| Compound | Space group | System | Functional | Remark | Result |
|---|---|---|---|---|---|
| cubic Ni | Fm-3m, No. 225 | in shear on (110) along [1-10], other stresses relaxed | GGA-PBEsol | - | lowest phonon frequency on a small supercell's q-grid at shear strain γ = 17.5% (zone-center acoustic modes omitted, negative for an unstable mode) 1.91 THz |
| cubic NiAl | Pm-3m, No. 221 | under a constant hydrostatic pressure of 4 GPa, in tension along [100], other stresses relaxed, stress and strain counted from the hydrostatic state | r²SCAN | past the first instability in r2SCAN | lowest phonon frequency at 40% tensile strain (small-supercell wavevectors, translational modes excluded, negative if imaginary) 0.60 THz; lowest phonon frequency at 42.5% tensile strain (small-supercell wavevectors, translational modes excluded, negative if imaginary) -1.73 THz; lowest phonon frequency at 47.5% tensile strain (small-supercell wavevectors, translational modes excluded, negative if imaginary) -3.79 THz; lowest phonon frequency at 55% tensile strain (small-supercell wavevectors, translational modes excluded, negative if imaginary) -5.08 THz |
| cubic TiN | Fm-3m, No. 225 | in tension along [110], other stresses relaxed | r²SCAN | past the first instability in r2SCAN | lowest phonon frequency at 15% tensile strain (small-supercell wavevectors, translational modes excluded, negative if imaginary) -1.69 THz; lowest phonon frequency at 25% tensile strain (small-supercell wavevectors, translational modes excluded, negative if imaginary) -4.28 THz |
| cubic Au | Fm-3m, No. 225 | in tension along [111], other stresses relaxed | r²SCAN | past the first instability in r2SCAN | lowest phonon frequency at 7.5% tensile strain (small-supercell wavevectors, translational modes excluded, negative if imaginary) 0.72 THz; lowest phonon frequency at 10% tensile strain (small-supercell wavevectors, translational modes excluded, negative if imaginary) 0.37 THz; lowest phonon frequency at 15% tensile strain (small-supercell wavevectors, translational modes excluded, negative if imaginary) -0.48 THz |
| tetragonal MoSi2 | I4/mmm, No. 139 | C11b structure, in biaxial tension in (001), equal strains in the plane, free along its normal | r²SCAN | - | frequency of the softest non-translational phonon mode in a small supercell under 12% biaxial strain (negative values denote imaginary modes) 0.89 THz |
| cubic Ta | Im-3m, No. 229 | in shear on (112) along [11-1], other stresses relaxed | r²SCAN | - | lowest phonon frequency on a small supercell's q-grid at shear strain γ = 8.8% (zone-center acoustic modes omitted, negative for an unstable mode) 1.42 THz |
| cubic Cu | Fm-3m, No. 225 | in uniaxial strain normal to (111), lateral lattice held | r²SCAN | - | lowest phonon frequency at 12% tensile strain (small-supercell wavevectors, translational modes excluded, negative if imaginary) 1.84 THz; lowest phonon frequency at 15% tensile strain (small-supercell wavevectors, translational modes excluded, negative if imaginary) 1.21 THz |
| rhombohedral LiTaO3 | R3c, No. 161 | LiNbO3-type structure, in compression along [10-10], other stresses relaxed | r²SCAN | past the first instability in r2SCAN | lowest phonon frequency at 18% compressive strain (small-supercell wavevectors, translational modes excluded, negative if imaginary) 0.47 THz; lowest phonon frequency at 20% compressive strain (small-supercell wavevectors, translational modes excluded, negative if imaginary) -1.59 THz |
| MoP | P-6m2 | WC-type structure, in tension along [10-10], other stresses relaxed | r²SCAN | - | lowest phonon frequency at 17.5% tensile strain (small-supercell wavevectors, translational modes excluded, negative if imaginary) 2.52 THz |
| tetragonal WSi2 | I4/mmm, No. 139 | C11b structure, under a constant hydrostatic tension of 2 GPa, in tension along [001], other stresses relaxed, stress and strain counted from the hydrostatic state | r²SCAN | - | lowest phonon frequency at 7.5% tensile strain (small-supercell wavevectors, translational modes excluded, negative if imaginary) 2.15 THz |
| cubic Al | Fm-3m, No. 225 | in shear on (001) along [100], other stresses relaxed | r²SCAN | past the first instability in r2SCAN | lowest phonon frequency on a small supercell's q-grid at shear strain γ = 17.5% (zone-center acoustic modes omitted, negative for an unstable mode) 0.34 THz |
| cubic Ir | Fm-3m, No. 225 | in tension along [100], other stresses relaxed | r²SCAN | - | lowest phonon frequency at 10% tensile strain (small-supercell wavevectors, translational modes excluded, negative if imaginary) 1.35 THz |
| hexagonal GaN | P6_3mc, No. 186 | wurtzite structure, in biaxial tension in (11-20), equal strains in the plane, free along its normal | r²SCAN | - | frequency of the softest non-translational phonon mode in a small supercell under 8% biaxial strain (negative values denote imaginary modes) 3.04 THz; frequency of the softest non-translational phonon mode in a small supercell under 12% biaxial strain (negative values denote imaginary modes) 2.92 THz |
| SiO2 | P3121 | α-quartz structure, in hydrostatic tension | r²SCAN | the structure may change to another form before the highest stress | lowest vibrational frequency of a small supercell at 18% average linear strain (rigid translations removed, imaginary shown as negative) 4.05 THz |
| Si3N4 | P63/m | β-Si3N4-type structure, in compression along [0001], other stresses relaxed | r²SCAN | past the first instability in r2SCAN | lowest phonon frequency at 12% compressive strain (small-supercell wavevectors, translational modes excluded, negative if imaginary) 6.03 THz; lowest phonon frequency at 14% compressive strain (small-supercell wavevectors, translational modes excluded, negative if imaginary) 5.81 THz; lowest phonon frequency at 16% compressive strain (small-supercell wavevectors, translational modes excluded, negative if imaginary) 5.56 THz; lowest phonon frequency at 25% compressive strain (small-supercell wavevectors, translational modes excluded, negative if imaginary) -14.87 THz |
| Mo | Im-3m | under a constant hydrostatic tension of 2 GPa, in shear on (112) along [-1-11], other stresses relaxed, stress and strain counted from the hydrostatic state | r²SCAN | - | lowest phonon frequency on a small supercell's q-grid at shear strain γ = 15.8% (zone-center acoustic modes omitted, negative for an unstable mode) 2.48 THz |
| cubic RuAl | Pm-3m, No. 221 | in shear on (123) along [-1-11], other stresses relaxed | r²SCAN | - | lowest phonon frequency on a small supercell's q-grid at shear strain γ = 14% (zone-center acoustic modes omitted, negative for an unstable mode) 2.39 THz; lowest phonon frequency on a small supercell's q-grid at shear strain γ = 17.5% (zone-center acoustic modes omitted, negative for an unstable mode) 1.59 THz |
| cubic InP | F-43m, No. 216 | under a constant hydrostatic pressure of 4 GPa, in tension along [100], other stresses relaxed, stress and strain counted from the hydrostatic state | r²SCAN | - | lowest phonon frequency at 20% tensile strain (small-supercell wavevectors, translational modes excluded, negative if imaginary) 1.73 THz; lowest phonon frequency at 25% tensile strain (small-supercell wavevectors, translational modes excluded, negative if imaginary) 1.30 THz |
| C | Fd-3m | under a constant hydrostatic pressure of 4 GPa, in shear on (111) along [11-2], other stresses relaxed, stress and strain counted from the hydrostatic state | r²SCAN | - | lowest phonon frequency on a small supercell's q-grid at shear strain γ = 28% (zone-center acoustic modes omitted, negative for an unstable mode) 16.24 THz |
| cubic Rh | Fm-3m, No. 225 | in biaxial tension in (111), equal strains in the plane, free along its normal | r²SCAN | run without spin, though a magnetic state lies lower at the highest stress; past the first instability in r2SCAN | frequency of the softest non-translational phonon mode in a small supercell under 10% biaxial strain (negative values denote imaginary modes) -2.48 THz; frequency of the softest non-translational phonon mode in a small supercell under 12% biaxial strain (negative values denote imaginary modes) -3.60 THz |
| rhombohedral Al2O3 | R-3c, No. 167 | corundum-type structure, in shear on (01-12) along [0-111], other stresses relaxed | r²SCAN | - | lowest phonon frequency on a small supercell's q-grid at shear strain γ = 17.5% (zone-center acoustic modes omitted, negative for an unstable mode) 4.93 THz |
| monoclinic HfO2 | P2_1/c, No. 14 | baddeleyite structure, axes a < b < c, β = 100°, in compression along [001], other stresses relaxed | r²SCAN | - | lowest phonon frequency at 16% compressive strain (small-supercell wavevectors, translational modes excluded, negative if imaginary) 2.93 THz; lowest phonon frequency at 18% compressive strain (small-supercell wavevectors, translational modes excluded, negative if imaginary) 3.55 THz |
| cubic BN | F-43m, No. 216 | in tension along [100], other stresses relaxed | r²SCAN | past the first instability in r2SCAN | lowest phonon frequency at 27.5% tensile strain (small-supercell wavevectors, translational modes excluded, negative if imaginary) 3.94 THz; lowest phonon frequency at 30% tensile strain (small-supercell wavevectors, translational modes excluded, negative if imaginary) -7.05 THz; lowest phonon frequency at 35% tensile strain (small-supercell wavevectors, translational modes excluded, negative if imaginary) -13.46 THz |
| hexagonal AlN | P6_3mc, No. 186 | wurtzite structure, in shear on (11-22) along [11-2-3], other stresses relaxed | r²SCAN | - | lowest phonon frequency on a small supercell's q-grid at shear strain γ = 12.2% (zone-center acoustic modes omitted, negative for an unstable mode) 5.98 THz |